Relaxed structures from a DFT study of an O vacancy holding one H in amorphous Sn-Zn oxide (Sn:Zn = 1:1)

They can include metastable forms and reference structures, such as a clean host or a free molecule. Learned potentials proposed many of the starting structures, and made any amorphous part.

A periodic cell (HO92Sn31Zn31, charge +1), relaxed in r2SCAN:
155
Lattice="12.4206 0 0 0 12.4206 0 0 0 12.4206" pbc="T T T"
O 3.283 2.041 0.067
Zn 6.49 11.089 0.129
Zn 11.405 6.842 0.234
Sn 2.765 5.509 0.285
O 1.202 4.137 0.355
O 4.751 6.167 0.407
Zn 8.575 8.547 0.394
Zn 12.322 9.93 0.375
O 8.466 10.642 0.363
O 11.133 11.475 0.359
O 3.032 9.098 0.639
Zn 2.852 11.174 0.622
O 11.24 2.237 1.119
Sn 12.296 0.48 1.247
Sn 5.611 4.563 1.336
O 11.324 5.195 1.287
O 8.093 5.202 1.394
O 8.376 1.039 1.594
Zn 9.359 2.616 1.722
O 9.857 7.491 1.651
O 6.899 8.186 1.657
O 1.175 11.366 1.658
O 1.993 6.601 1.797
Zn 6.479 1.159 1.89
Sn 0.041 3.652 1.905
O 3.408 4.257 1.894
O 6.445 11.416 2.043
O 3.726 0.15 2.111
O 1.226 1.897 2.09
Sn 3.263 2.115 2.154
O 5.325 2.685 2.16
O 11.85 9.282 2.176
Zn 8.648 11.613 2.214
Sn 9.785 5.573 2.475
Sn 2.794 8.356 2.456
Zn 7.021 6.687 2.953
O 11.528 12.338 3.078
O 9.876 3.676 3.216
O 5.78 5.233 3.158
Zn 6.973 9.401 3.167
Zn 3.016 5.505 3.389
Sn 10.537 8.389 3.388
O 8.982 9.762 3.352
O 3.823 9.967 3.355
Sn 0.27 10.682 3.359
Sn 4.963 11.639 3.405
H 0.294 4.056 3.528
O 3.803 7.209 3.713
O 11.332 6.56 3.771
O 1.512 9.051 3.886
O 8.565 5.936 4.034
O 5.631 1.006 4.107
Zn 5.646 3.537 4.163
O 2.798 2.226 4.321
O 8.768 12.246 4.3
O 6.32 10.654 4.519
O 7.38 2.906 4.552
O 6.799 7.878 4.591
Zn 10.508 0.595 4.662
O 11.306 9.822 4.691
O 1.401 11.607 4.742
O 1.774 5.176 4.842
Zn 1.107 1.088 4.882
Sn 8.842 4.139 5.01
Zn 7.386 1.007 5.092
Zn 4.943 7.653 5.106
Sn 2.798 10.124 5.202
O 11.764 1.837 5.274
Sn 9.217 10.437 5.311
Zn 4.221 1.291 5.43
Sn 12.286 5.62 5.354
O 4.327 4.193 5.503
O 4.071 11.711 5.499
O 9.511 8.223 5.6
O 10.691 4.541 5.684
Sn 2.349 3.61 6.078
O 4.403 9.208 6.208
Zn 12.323 9.194 6.194
Sn 7.743 7.326 6.284
O 10.359 11.743 6.328
O 12.228 7.199 6.542
O 7.725 9.987 6.549
Sn 5.801 10.788 6.473
O 9.143 2.733 6.571
O 8.187 5.352 6.638
O 1.718 1.74 6.704
O 1.7 9.456 6.698
O 6.635 0.236 6.825
O 0.453 4.083 6.762
O 5.708 6.788 6.776
Sn 11.209 2.827 6.941
O 4.257 1.564 7.338
Sn 4.994 4.963 7.297
Zn 10.371 7.808 7.421
O 6.355 3.52 7.54
O 3.155 4.191 7.844
O 11.239 9.57 7.8
O 3 6.921 7.919
Zn 1.108 7.368 7.983
Zn 4.401 8.242 8.035
Sn 2.6 0.697 8.147
Sn 8.332 3.881 8.143
Sn 11.242 11.562 8.129
O 8.347 7.919 8.165
O 10.967 1.194 8.266
Sn 6.024 1.531 8.33
O 5.882 9.843 8.362
O 3.507 11.358 8.446
O 0.894 11.933 8.441
O 10.388 4.015 8.512
Zn 7.949 9.85 8.512
Zn 1.964 10.148 8.492
O 7.856 2.078 9.026
Zn 9.21 0.819 9.122
O 10.753 7.001 9.141
O 4.909 5.605 9.25
O 0.839 5.723 9.178
O 9.015 11.261 9.235
Sn 2.847 5.557 9.413
O 0.978 8.733 9.399
O 5.694 0.024 9.694
O 7.819 4.883 9.798
Sn 11.463 5.164 9.771
O 3.596 9.045 9.836
O 5.188 2.551 9.916
O 2.575 1.393 10.011
Zn 8.931 7.393 10.026
Zn 11.518 8.801 9.983
Sn 4.844 10.604 9.993
O 11.479 11.078 10.091
Zn 5.845 4.323 10.284
O 12.216 3.377 10.531
Zn 0.738 12.013 10.528
O 2.961 4.242 10.954
O 9.798 9.026 11.047
O 9.597 0.74 11.085
O 2.577 6.755 11.134
Sn 4.606 1.141 11.195
Sn 2.038 8.671 11.177
Sn 1.632 2.712 11.306
O 10.28 5.726 11.333
Sn 9.781 11.101 11.262
Zn 10.846 2.293 11.439
O 5.994 9.626 11.396
O 1.478 10.566 11.547
O 7.768 7.03 11.589
O 4.045 11.67 11.59
O 0.484 1.076 11.778
Sn 8.361 5.018 11.797
Zn 8.013 1.539 11.944
O 0.095 8.177 11.906
O 9.134 3.163 12.104
O 6.486 4.037 12.071
O 6.28 0.795 12.293
Zn 5.956 7.818 12.304

A periodic cell (HO92Sn31Zn31, charge +1), relaxed in HSE06:
155
Lattice="12.4206 0 0 0 12.4206 0 0 0 12.4206" pbc="T T T"
O 3.292 2.056 0.063
Zn 6.506 11.09 0.12
Zn 11.409 6.834 0.234
Sn 2.718 5.534 0.263
O 11.161 11.484 0.293
O 1.198 4.13 0.351
O 4.69 6.179 0.401
Zn 8.6 8.542 0.417
Zn 12.312 9.92 0.375
O 8.476 10.647 0.389
O 3 9.104 0.637
Zn 2.838 11.179 0.604
O 11.244 2.23 1.117
Sn 12.291 0.474 1.228
Sn 5.479 4.556 1.322
O 11.376 5.209 1.328
O 8.213 5.245 1.408
O 8.347 1.076 1.612
Zn 9.35 2.651 1.713
O 9.897 7.498 1.68
O 6.919 8.175 1.651
O 1.171 11.382 1.655
O 1.977 6.623 1.783
Zn 6.442 1.165 1.873
Sn 0.049 3.629 1.895
O 3.375 4.268 1.874
O 6.438 11.426 2.039
O 3.735 0.149 2.116
O 1.229 1.885 2.068
Sn 3.248 2.096 2.151
O 5.274 2.687 2.159
O 11.86 9.306 2.183
Zn 8.589 11.64 2.24
Sn 2.795 8.369 2.448
Sn 9.853 5.578 2.518
Zn 7.091 6.636 2.904
O 5.815 5.218 3.107
O 11.529 12.331 3.054
O 9.891 3.674 3.232
Zn 6.99 9.348 3.197
O 3.822 9.974 3.343
Zn 2.924 5.538 3.354
Sn 10.563 8.408 3.386
O 8.99 9.731 3.392
Sn 0.28 10.695 3.353
Sn 4.973 11.63 3.4
H 0.317 4.013 3.514
O 3.791 7.207 3.688
O 11.347 6.587 3.813
O 1.525 9.068 3.87
O 5.637 0.99 4.093
Zn 5.661 3.557 4.148
O 8.604 5.922 4.054
O 2.802 2.227 4.309
O 8.768 12.22 4.311
O 6.308 10.624 4.508
Zn 10.52 0.57 4.648
O 7.383 2.914 4.582
O 6.818 7.825 4.595
O 11.32 9.816 4.686
O 1.408 11.608 4.726
O 1.751 5.154 4.84
Zn 1.128 1.09 4.891
Sn 8.857 4.13 5.013
Zn 7.382 0.999 5.09
Zn 4.953 7.627 5.083
Sn 2.807 10.131 5.184
O 11.774 1.8 5.303
Sn 9.214 10.415 5.33
Zn 4.233 1.286 5.432
Sn 12.289 5.615 5.385
O 4.339 4.159 5.523
O 4.081 11.702 5.485
O 9.495 8.234 5.644
O 10.711 4.523 5.672
Sn 2.361 3.609 6.073
O 4.405 9.2 6.168
Zn 12.348 9.158 6.175
Sn 7.749 7.28 6.285
O 10.362 11.726 6.321
Sn 5.797 10.782 6.456
O 9.163 2.743 6.567
O 12.239 7.186 6.559
O 7.722 10.037 6.57
O 1.77 1.738 6.701
O 8.213 5.332 6.65
O 1.712 9.498 6.681
O 6.599 0.231 6.816
O 0.46 4.056 6.753
O 5.711 6.742 6.757
Sn 11.21 2.823 6.932
O 4.28 1.583 7.349
Sn 5.005 4.935 7.306
Zn 10.359 7.845 7.443
O 6.372 3.522 7.57
O 3.146 4.228 7.824
O 11.263 9.602 7.772
O 2.985 6.952 7.961
Zn 1.083 7.358 8.033
Zn 4.394 8.257 8.011
Sn 11.361 11.595 8.046
Sn 2.635 0.724 8.164
O 10.96 1.178 8.232
Sn 8.35 3.857 8.152
O 8.316 7.907 8.162
Sn 6.038 1.524 8.338
O 5.819 9.835 8.342
O 3.51 11.386 8.438
O 10.405 4.012 8.503
Zn 7.882 9.827 8.537
Zn 1.992 10.144 8.488
O 0.927 11.96 8.452
O 7.886 2.036 8.97
Zn 9.207 0.728 9.125
O 10.751 6.998 9.146
O 4.905 5.579 9.245
O 0.837 5.704 9.192
Sn 2.853 5.562 9.411
O 0.954 8.758 9.403
O 8.777 11.237 9.42
O 5.663 0.033 9.688
O 7.855 4.838 9.823
Sn 11.462 5.154 9.768
O 3.552 9.094 9.838
O 5.24 2.547 9.94
O 2.607 1.455 9.999
Zn 8.939 7.393 10.029
Zn 11.506 8.815 9.988
Sn 4.824 10.622 9.989
O 11.392 11.133 10.007
Zn 5.887 4.324 10.291
O 12.218 3.378 10.539
Zn 0.655 11.998 10.547
O 2.934 4.265 10.955
O 9.605 0.749 11.092
O 2.557 6.772 11.117
O 9.826 9.027 11.079
Sn 4.602 1.149 11.191
Sn 2.018 8.682 11.171
Sn 1.635 2.718 11.304
O 10.307 5.702 11.337
Sn 9.743 11.1 11.26
Zn 10.831 2.306 11.439
O 5.96 9.641 11.389
O 1.447 10.564 11.537
O 7.781 7.029 11.587
O 4.014 11.693 11.565
O 0.511 1.081 11.78
Sn 8.378 5.031 11.831
O 0.106 8.171 11.911
Zn 8.025 1.521 11.961
O 9.12 3.172 12.117
O 6.486 4.118 12.121
O 6.27 0.797 12.282
Zn 5.97 7.825 12.301

A periodic cell (HO92Sn31Zn31, net moment 1 μB), relaxed in r2SCAN:
155
Lattice="12.4206 0 0 0 12.4206 0 0 0 12.4206" pbc="T T T"
O 3.295 2.019 0.019
Zn 6.55 11.067 0.091
Sn 2.815 5.522 0.312
Zn 11.477 6.843 0.274
O 8.526 10.623 0.348
O 1.231 4.154 0.352
O 4.808 6.196 0.381
Zn 8.608 8.545 0.383
Zn 12.359 10.001 0.372
O 11.162 11.544 0.41
Zn 2.899 11.197 0.643
O 3.03 9.123 0.661
O 11.348 2.312 1.185
Sn 12.358 0.545 1.295
Sn 5.72 4.604 1.303
O 8.089 5.21 1.369
O 11.38 5.21 1.374
O 8.474 1.008 1.614
O 9.892 7.497 1.615
O 6.926 8.135 1.642
Zn 9.466 2.599 1.728
O 1.203 11.408 1.685
O 5.452 2.681 1.812
O 1.982 6.624 1.788
O 3.476 4.304 1.871
O 3.833 0.102 2.002
Zn 6.616 1.195 2.013
Sn 0.204 3.713 2.029
O 6.524 11.175 2.017
Sn 3.454 2.119 2.073
O 1.373 1.911 2.196
O 11.872 9.34 2.167
Zn 8.667 11.566 2.2
Sn 9.77 5.577 2.476
Sn 2.767 8.362 2.477
Zn 6.976 6.704 2.999
Zn 6.988 9.382 3.121
O 11.562 12.41 3.125
O 5.788 5.213 3.157
O 9.76 3.686 3.255
Sn 10.553 8.429 3.338
O 8.992 9.76 3.346
Sn 5.032 11.565 3.318
O 3.792 9.976 3.361
Sn 0.275 10.736 3.38
Zn 3.017 5.481 3.457
O 3.801 7.216 3.712
O 11.274 6.612 3.785
O 5.872 0.861 3.891
O 1.498 9.111 3.907
O 3.716 2.486 4.044
O 8.547 5.991 4.007
Zn 5.387 3.61 4.222
O 8.747 12.227 4.312
O 6.303 10.571 4.526
H 1.468 2.863 4.642
O 6.758 7.883 4.621
Zn 10.448 0.596 4.684
O 7.167 3.005 4.653
O 11.298 9.841 4.684
O 1.602 5.347 4.822
O 1.397 11.713 4.754
Zn 0.952 1.17 4.982
Sn 8.703 4.202 5.002
Zn 7.424 1.079 5.097
Zn 4.894 7.711 5.13
Sn 2.784 10.209 5.207
Sn 9.207 10.429 5.322
Zn 4.396 1.282 5.361
O 11.603 1.873 5.351
Sn 12.159 5.699 5.402
O 4.113 11.766 5.438
O 4.115 4.555 5.539
O 10.574 4.593 5.684
O 9.472 8.272 5.654
Sn 2.179 3.729 6.1
O 4.354 9.274 6.228
Zn 12.283 9.262 6.228
Sn 7.684 7.427 6.344
O 10.36 11.729 6.34
Sn 5.795 10.826 6.455
O 9.023 2.802 6.572
O 8.106 5.44 6.636
O 12.161 7.276 6.591
O 7.713 10.033 6.574
O 1.726 1.77 6.719
O 1.671 9.521 6.69
O 6.605 0.298 6.787
O 0.311 4.194 6.868
O 5.662 6.924 6.868
Sn 11.089 2.902 6.975
O 4.264 1.588 7.284
Sn 4.858 5.093 7.329
Zn 10.333 7.869 7.466
O 6.239 3.639 7.587
O 3.052 4.189 7.902
O 2.983 6.914 7.903
O 11.23 9.61 7.862
Zn 1.102 7.408 7.973
Zn 4.378 8.271 8.043
Sn 2.6 0.735 8.131
Sn 8.237 3.97 8.128
O 8.316 8.004 8.211
Sn 11.2 11.613 8.173
O 10.899 1.244 8.277
Sn 5.985 1.591 8.318
O 5.887 9.908 8.351
O 3.495 11.389 8.433
O 0.87 11.966 8.418
O 10.298 4.056 8.543
Zn 7.942 9.941 8.54
Zn 1.925 10.202 8.492
O 7.804 2.152 9.011
Zn 9.168 0.906 9.17
O 0.802 5.819 9.236
O 10.701 7.006 9.169
O 9.065 11.332 9.226
O 4.85 5.667 9.289
Sn 2.792 5.584 9.449
O 0.99 8.762 9.41
O 5.714 0.057 9.673
O 7.817 4.981 9.784
Sn 11.441 5.177 9.773
O 3.604 9.063 9.828
O 5.154 2.569 9.938
O 2.507 1.374 10.004
Zn 8.905 7.45 10.025
Zn 11.531 8.814 9.988
Sn 4.845 10.633 9.973
O 11.525 11.156 10.13
Zn 5.811 4.365 10.264
O 12.232 3.398 10.5
Zn 0.809 12.087 10.524
O 2.984 4.263 10.963
O 9.831 9.077 11.011
O 9.621 0.776 11.107
Sn 4.693 1.136 11.236
O 2.586 6.782 11.165
Sn 2.051 8.701 11.193
Sn 1.651 2.742 11.295
Sn 9.841 11.145 11.284
O 10.345 5.701 11.4
O 6.018 9.625 11.351
Zn 10.905 2.318 11.482
O 7.814 7.06 11.593
O 1.508 10.611 11.554
O 4.058 11.681 11.558
O 0.488 1.128 11.81
Sn 8.397 5.035 11.774
O 0.112 8.22 11.928
Zn 8.052 1.552 12.006
O 6.544 4.099 11.995
O 9.178 3.174 12.131
O 6.361 0.715 12.315
Zn 5.978 7.825 12.289

A periodic cell (HO92Sn31Zn31, net moment 1 μB), relaxed in HSE06:
155
Lattice="12.4206 0 0 0 12.4206 0 0 0 12.4206" pbc="T T T"
O 3.277 2.002 0.008
Zn 6.566 11.056 0.086
Sn 2.758 5.541 0.295
Zn 11.481 6.845 0.268
O 8.543 10.639 0.341
O 1.22 4.143 0.353
O 4.734 6.218 0.378
Zn 8.627 8.54 0.386
Zn 12.379 10.011 0.362
O 11.175 11.549 0.394
Zn 2.9 11.197 0.632
O 3.009 9.121 0.656
O 11.342 2.304 1.199
Sn 12.351 0.541 1.292
Sn 5.566 4.599 1.283
O 8.227 5.244 1.381
O 11.444 5.237 1.43
O 8.455 1.041 1.637
O 9.936 7.513 1.626
O 6.946 8.117 1.628
Zn 9.448 2.646 1.725
O 5.391 2.663 1.722
O 1.207 11.429 1.679
O 1.969 6.641 1.788
O 3.444 4.316 1.851
O 3.85 0.086 2.002
Zn 6.597 1.232 2.014
Sn 0.204 3.688 2.021
O 6.533 11.129 2.017
Sn 3.438 2.087 2.067
O 1.372 1.907 2.188
O 11.909 9.36 2.161
Zn 8.624 11.583 2.214
Sn 9.837 5.591 2.518
Sn 2.784 8.373 2.467
Zn 7.04 6.653 2.951
O 5.832 5.178 3.106
Zn 7.004 9.343 3.131
O 11.581 12.399 3.121
O 9.786 3.693 3.275
Sn 10.591 8.457 3.311
Sn 5.055 11.55 3.307
Zn 2.892 5.526 3.415
O 9.008 9.737 3.368
O 3.809 9.975 3.354
Sn 0.301 10.744 3.373
O 3.794 7.207 3.688
O 11.274 6.649 3.826
O 5.89 0.842 3.867
O 1.526 9.125 3.884
O 3.752 2.467 4.015
O 8.578 5.978 4.026
Zn 5.383 3.639 4.235
O 8.759 12.21 4.325
O 6.296 10.546 4.521
O 6.771 7.837 4.618
Zn 10.476 0.563 4.689
H 1.526 2.895 4.65
O 7.168 3.011 4.667
O 11.32 9.829 4.667
O 1.421 11.708 4.739
O 1.579 5.364 4.855
Zn 0.952 1.155 5.024
Sn 8.712 4.193 5.001
Zn 7.423 1.07 5.093
Zn 4.903 7.692 5.112
Sn 2.801 10.207 5.191
Sn 9.212 10.412 5.326
Zn 4.396 1.272 5.368
O 11.609 1.867 5.364
Sn 12.147 5.705 5.432
O 4.126 11.755 5.428
O 4.114 4.524 5.577
O 10.579 4.59 5.683
O 9.448 8.288 5.698
Sn 2.172 3.74 6.119
O 4.361 9.267 6.206
Zn 12.287 9.256 6.228
Sn 7.684 7.386 6.338
O 10.392 11.688 6.33
Sn 5.797 10.829 6.439
O 9.031 2.814 6.571
O 8.115 5.421 6.644
O 12.155 7.273 6.61
O 7.717 10.101 6.576
O 1.745 1.775 6.724
O 1.681 9.539 6.664
O 6.554 0.315 6.772
O 0.301 4.182 6.869
O 5.661 6.894 6.862
Sn 11.083 2.9 6.971
O 4.252 1.588 7.305
Sn 4.852 5.082 7.349
Zn 10.321 7.889 7.485
O 6.233 3.646 7.621
O 3.035 4.204 7.91
O 2.977 6.914 7.927
O 11.248 9.615 7.872
Zn 1.092 7.394 7.997
Zn 4.367 8.278 8.029
Sn 2.588 0.744 8.143
Sn 8.239 3.955 8.132
O 10.881 1.233 8.249
O 8.28 8.003 8.2
Sn 11.196 11.611 8.173
Sn 5.967 1.591 8.329
O 5.861 9.937 8.333
O 0.852 11.979 8.405
O 10.301 4.051 8.537
Zn 7.921 9.95 8.527
Zn 1.897 10.218 8.469
O 3.466 11.404 8.454
O 7.796 2.131 8.972
Zn 9.162 0.893 9.17
O 0.792 5.8 9.243
O 10.687 6.995 9.177
O 9.074 11.32 9.228
O 4.836 5.641 9.298
O 0.993 8.77 9.405
Sn 2.784 5.582 9.453
O 5.696 0.063 9.673
O 7.842 4.933 9.81
Sn 11.432 5.167 9.77
O 3.604 9.072 9.833
O 2.458 1.397 9.99
O 5.172 2.56 9.975
Zn 8.896 7.455 10.013
Zn 11.533 8.809 9.992
Sn 4.829 10.645 9.964
O 11.521 11.172 10.124
Zn 5.853 4.36 10.268
O 12.225 3.4 10.507
Zn 0.801 12.104 10.525
O 2.947 4.277 10.971
O 9.834 9.087 11.012
O 9.62 0.766 11.104
O 2.549 6.79 11.152
Sn 2.048 8.713 11.175
Sn 4.706 1.132 11.259
Sn 1.639 2.743 11.294
O 6.003 9.638 11.333
Sn 9.851 11.144 11.279
O 10.373 5.673 11.41
Zn 10.898 2.321 11.492
O 1.513 10.614 11.538
O 4.048 11.695 11.54
O 7.826 7.059 11.585
O 0.481 1.142 11.824
Sn 8.418 5.049 11.809
O 0.12 8.228 11.915
Zn 8.071 1.523 12.033
O 6.542 4.202 12.045
O 9.163 3.171 12.132
O 6.365 0.699 12.315
Zn 5.987 7.825 12.279

A periodic cell (HO92Sn31Zn31, charge -1), relaxed in r2SCAN:
155
Lattice="12.4206 0 0 0 12.4206 0 0 0 12.4206" pbc="T T T"
Zn 6.597 11.009 0.107
Zn 11.44 6.879 0.241
Sn 2.775 5.486 0.331
O 8.566 10.601 0.334
O 1.229 4.098 0.438
O 4.769 6.173 0.385
Zn 8.56 8.549 0.408
Zn 12.384 10.022 0.374
O 11.18 11.559 0.428
O 3.045 9.119 0.64
Zn 2.901 11.19 0.643
O 11.397 2.343 1.277
Sn 5.683 4.581 1.297
O 11.274 5.24 1.262
Sn 12.379 0.566 1.367
O 8.035 5.251 1.352
O 8.516 1.002 1.634
O 5.394 2.618 1.612
O 9.845 7.542 1.612
O 6.873 8.105 1.653
O 1.191 11.354 1.657
Zn 9.522 2.581 1.774
O 1.984 6.627 1.806
O 3.469 4.286 1.904
O 3.87 0.066 1.974
Zn 6.672 1.276 2.04
O 6.552 11.07 2.028
Sn 3.424 2.078 2.07
Sn 0.158 3.886 2.211
O 11.861 9.323 2.163
Zn 8.639 11.553 2.221
Sn 9.727 5.603 2.43
O 1.408 1.718 2.471
Sn 2.832 8.359 2.462
Zn 6.931 6.678 3.01
Zn 6.962 9.347 3.143
O 5.832 5.123 3.159
O 11.585 12.376 3.166
O 9.717 3.729 3.254
Sn 10.534 8.433 3.338
Sn 5.082 11.587 3.319
Zn 2.904 5.503 3.443
O 8.974 9.759 3.354
O 3.856 9.965 3.368
Sn 0.296 10.69 3.376
O 11.268 6.615 3.744
O 3.875 7.175 3.658
O 5.952 0.871 3.804
O 1.543 9.075 3.877
O 3.795 2.447 4.014
O 8.545 6.025 3.996
Zn 5.39 3.579 4.282
O 8.759 12.243 4.325
Zn 1.001 1.269 4.58
H 1.559 3.12 4.591
O 6.731 7.872 4.638
O 6.345 10.597 4.553
Zn 10.48 0.583 4.721
O 7.173 3.008 4.681
O 11.304 9.827 4.686
O 1.441 11.689 4.698
Sn 8.693 4.234 4.994
O 1.696 5.579 4.999
Zn 7.386 1.075 5.117
Zn 4.864 7.687 5.151
Sn 2.801 10.207 5.184
O 11.677 1.869 5.318
Sn 12.17 5.697 5.342
Sn 9.179 10.437 5.316
O 4.141 11.775 5.433
Zn 4.026 1.289 5.48
O 4.16 4.543 5.574
O 9.456 8.276 5.649
O 10.575 4.615 5.68
Sn 2.191 3.796 6.093
O 4.365 9.28 6.231
Zn 12.293 9.257 6.23
O 10.337 11.72 6.338
O 2 1.662 6.368
Sn 7.668 7.449 6.368
Sn 5.807 10.838 6.469
O 9.026 2.811 6.556
O 8.079 5.446 6.636
O 12.139 7.262 6.564
O 7.714 10.009 6.597
O 1.699 9.462 6.659
O 6.636 0.286 6.829
Sn 11.088 2.902 6.927
O 0.316 4.15 6.864
O 5.652 6.933 6.903
O 4.271 1.538 7.406
Sn 4.86 5.091 7.364
Zn 10.334 7.872 7.434
O 6.224 3.624 7.652
O 3.042 4.165 7.918
O 2.999 6.888 7.911
Zn 1.115 7.377 7.915
O 11.239 9.613 7.867
Sn 2.516 0.725 8.064
Sn 8.236 3.962 8.124
Zn 4.369 8.279 8.055
Sn 11.21 11.628 8.144
O 10.91 1.264 8.236
O 8.315 8.007 8.233
O 0.845 11.922 8.178
Sn 5.998 1.546 8.378
O 5.883 9.933 8.365
O 10.292 4.059 8.514
Zn 1.891 10.204 8.455
O 3.445 11.404 8.499
Zn 7.958 9.954 8.565
O 7.816 2.146 9.033
O 10.729 7.021 9.121
Zn 9.218 0.935 9.193
O 0.792 5.803 9.206
O 9.098 11.349 9.23
O 4.831 5.641 9.324
O 1.015 8.738 9.375
Sn 2.771 5.571 9.464
O 5.779 0.031 9.748
Sn 11.418 5.186 9.745
O 7.796 4.961 9.782
O 3.632 9.033 9.843
O 2.123 1.362 9.892
Zn 11.558 8.816 9.928
O 5.109 2.518 9.999
Zn 8.959 7.459 10.047
Sn 4.828 10.643 9.985
O 11.588 11.266 10.105
Zn 5.809 4.322 10.253
O 12.184 3.447 10.55
Zn 0.864 12.172 10.542
O 2.946 4.241 10.973
O 9.891 9.108 10.955
O 9.661 0.793 11.122
O 2.546 6.76 11.181
Sn 2.051 8.697 11.174
Sn 1.589 2.756 11.316
O 10.265 5.773 11.312
Sn 9.902 11.159 11.281
Sn 4.795 1.124 11.368
O 5.992 9.617 11.363
O 1.525 10.617 11.507
Zn 10.926 2.353 11.597
O 7.796 7.092 11.583
O 4.032 11.711 11.55
Sn 8.373 5.047 11.77
O 0.457 1.16 11.898
O 0.115 8.241 11.917
Zn 8.115 1.539 12.046
O 6.536 4.103 11.988
O 9.179 3.195 12.178
Zn 5.95 7.807 12.288
O 6.452 0.647 12.368
O 3.226 1.947 12.417

A periodic cell (HO92Sn31Zn31, charge -1), relaxed in HSE06:
155
Lattice="12.4206 0 0 0 12.4206 0 0 0 12.4206" pbc="T T T"
Zn 6.613 10.999 0.099
Zn 11.445 6.884 0.239
Sn 2.72 5.505 0.318
O 8.582 10.615 0.326
O 1.219 4.092 0.439
O 4.698 6.191 0.383
Zn 8.579 8.546 0.415
Zn 12.404 10.033 0.367
O 11.196 11.568 0.41
O 3.026 9.113 0.64
Zn 2.904 11.185 0.635
O 11.398 2.338 1.295
Sn 5.537 4.572 1.279
O 11.329 5.266 1.304
Sn 12.376 0.566 1.37
O 8.158 5.299 1.369
O 5.339 2.6 1.536
O 8.503 1.028 1.648
O 9.884 7.558 1.624
O 6.889 8.09 1.638
O 1.195 11.372 1.654
Zn 9.513 2.616 1.773
O 1.968 6.642 1.802
O 3.44 4.291 1.885
O 3.885 0.05 1.972
Zn 6.648 1.299 2.01
O 6.557 11.032 2.025
Sn 3.41 2.043 2.065
Sn 0.169 3.87 2.219
O 11.893 9.341 2.157
Zn 8.598 11.571 2.24
O 1.414 1.706 2.47
Sn 9.793 5.616 2.471
Sn 2.841 8.364 2.454
Zn 6.998 6.625 2.956
O 5.864 5.09 3.106
Zn 6.974 9.312 3.15
O 11.606 12.368 3.167
O 9.74 3.735 3.274
Sn 10.569 8.46 3.315
Sn 5.101 11.574 3.308
Zn 2.821 5.532 3.422
O 8.987 9.739 3.374
O 3.866 9.964 3.359
Sn 0.32 10.695 3.369
O 3.856 7.17 3.647
O 5.984 0.845 3.765
O 11.269 6.649 3.782
O 1.566 9.088 3.857
O 3.832 2.413 3.99
O 8.573 6.009 4.017
Zn 5.392 3.591 4.284
O 8.767 12.221 4.338
O 6.332 10.572 4.547
Zn 0.993 1.257 4.594
H 1.624 3.144 4.585
O 6.747 7.827 4.633
Zn 10.502 0.548 4.731
O 7.178 3.015 4.701
O 11.326 9.815 4.671
O 1.462 11.681 4.684
Sn 8.705 4.225 4.998
O 1.67 5.582 5.016
Zn 7.378 1.068 5.109
Zn 4.878 7.678 5.132
Sn 2.817 10.206 5.168
O 11.677 1.863 5.331
Sn 9.178 10.42 5.321
Sn 12.159 5.707 5.371
O 4.149 11.77 5.422
Zn 3.989 1.284 5.501
O 4.162 4.519 5.6
O 10.585 4.611 5.68
O 9.433 8.292 5.689
Sn 2.187 3.807 6.103
O 4.373 9.277 6.211
Zn 12.3 9.252 6.229
O 10.36 11.677 6.331
O 2.011 1.664 6.37
Sn 7.669 7.41 6.361
Sn 5.806 10.844 6.453
O 9.038 2.825 6.558
O 8.093 5.43 6.647
O 12.134 7.261 6.585
O 1.711 9.477 6.633
O 7.711 10.071 6.598
O 6.584 0.303 6.817
Sn 11.086 2.9 6.924
O 0.312 4.135 6.858
O 5.653 6.904 6.896
O 4.248 1.545 7.44
Sn 4.857 5.081 7.378
Zn 10.323 7.894 7.455
O 6.222 3.633 7.682
O 3.028 4.183 7.916
O 2.993 6.89 7.934
Zn 1.105 7.365 7.94
O 11.258 9.618 7.875
Zn 4.36 8.286 8.042
Sn 2.494 0.731 8.074
Sn 8.24 3.947 8.13
Sn 11.21 11.627 8.14
O 0.829 11.933 8.142
O 10.894 1.253 8.207
O 8.283 8.011 8.219
O 5.855 9.962 8.348
Sn 5.979 1.547 8.388
Zn 1.864 10.217 8.431
O 10.298 4.056 8.509
O 3.411 11.422 8.527
Zn 7.935 9.966 8.551
O 7.809 2.125 8.993
O 10.712 7.01 9.135
Zn 9.215 0.921 9.191
O 0.782 5.783 9.212
O 9.106 11.338 9.234
O 4.817 5.615 9.329
O 1.018 8.746 9.373
Sn 2.764 5.569 9.466
O 5.758 0.038 9.747
Sn 11.409 5.176 9.748
O 7.825 4.915 9.811
O 3.632 9.043 9.849
O 2.062 1.385 9.874
Zn 11.561 8.805 9.936
O 5.141 2.515 10.039
Zn 8.947 7.472 10.035
Sn 4.811 10.656 9.978
O 11.585 11.291 10.095
Zn 5.852 4.323 10.261
O 12.177 3.45 10.561
Zn 0.85 12.188 10.561
O 2.909 4.251 10.977
O 9.897 9.121 10.956
O 9.664 0.786 11.117
O 2.513 6.765 11.168
Sn 2.05 8.706 11.16
Sn 1.576 2.759 11.319
O 10.293 5.747 11.329
O 5.979 9.63 11.344
Sn 9.913 11.161 11.276
Sn 4.799 1.122 11.386
O 1.532 10.617 11.495
O 4.03 11.722 11.541
Zn 10.92 2.361 11.614
O 7.809 7.095 11.575
Sn 8.394 5.064 11.809
O 0.458 1.174 11.918
O 0.124 8.249 11.905
O 6.532 4.208 12.038
Zn 8.137 1.513 12.066
O 9.165 3.195 12.187
Zn 5.959 7.808 12.277
O 6.454 0.637 12.362
O 3.209 1.932 12.405
